Computed values

At the r²SCAN+rVV10 level, LuIn2 (Cmmm) (face: (0 1 0)) shows a surface energy γ of the (010) face with its energetically favored termination of 1.12 J m-2.

At the PBEsol level, BaRhSb2 (Cmcm) (face: (0 1 0)) shows a surface energy γ of the (010) face with its energetically favored termination of 0.51 J m-2 and an electron work function ϕ of the (010) facet in its energetically favoured termination of 1.80 eV.

At the r2SCAN level, La2Pd4Al3 (Cmce) (face: (0 1 0)) shows a surface energy γ of the (010) face with its energetically favored termination of 0.90 J m-2 and an electron work function ϕ of the (010) facet in its energetically favoured termination of 2.24 eV.

According to r2SCAN, Zr3GeN (Cmcm) (face: (0 1 0)) has a surface energy γ of the (010) face with its energetically favored termination of 2.01 J m-2 and an electron work function ϕ of the (010) facet in its energetically favoured termination of 4.62 eV.